Interstitial P in stibnite Sb2S3 [Pnma] was studied in HSE06 (remark: a lower state may be missing; this method missed its lab check), where its max. stable charge state q equals 5 e.

Interstitial Pt in zinc-blende CdTe [F-43m] was studied in r2SCAN+rVV10 with HSE06 band edges (remark: a lower state may be missing; a further charge may be stable), where its max. stable charge state q equals 1 e and its lower end of the stable charge-state range equals 0.00 e.

A germanium substitutional on phosphorus (GeP) in ordered Ga₀.₂₅Al₀.₇₅P [P4̄3m] (alloy with ordered site occupancies) was studied in DD-RSH-CAM (remark: this method missed its lab check), where its max. stable charge state q equals 1 e and its lower end of the stable charge-state range equals -1 e.

An arsenic substitutional on oxygen (AsO) in hafnon (HfSiO₄) was studied in DD-RSH-CAM (remark: the carriers may be the host's own; a charge may not be stable; this method missed its lab check), where its max. stable charge state q equals 7 e.

A selenium substitutional on antimony (SeSb) in ordered AlSb₀.₅As₀.₅ [P4̄m2] (alloy with ordered site occupancies) was studied in HSE06 (remark: this method missed its lab check), where its max. stable charge state q equals 1 e and its lower end of the stable charge-state range equals 0.00 e.

Within DD-RSH-CAM, a lithium substitutional on gallium (LiGa) in ordered Ga₀.₁₂₅Al₀.₈₇₅N [Cm] (alloy with ordered site occupancies) (remark: a further charge may be stable) is found to have a max. stable charge state q of 3 e and a lower end of the stable charge-state range of -2 e.

A titanium interstitial defect (Tiᵢ) in ordered Mg₀.₇₅Cd₀.₂₅Te [P4̄3m] (alloy with ordered site occupancies) was studied in r2SCAN+rVV10 with HSE06 band edges (remark: a lower state may be missing; a charge may not be stable; a further charge may be stable), where its max. stable charge state q equals 3 e.

Within r2SCAN+rVV10 with HSE06 band edges, a gold interstitial defect (Auᵢ) in CdI2-type HfS₂ (remark: a lower state may be missing; a further charge may be stable) is found to have a max. stable charge state q of 3 e and a lower end of the stable charge-state range of 0.00 e.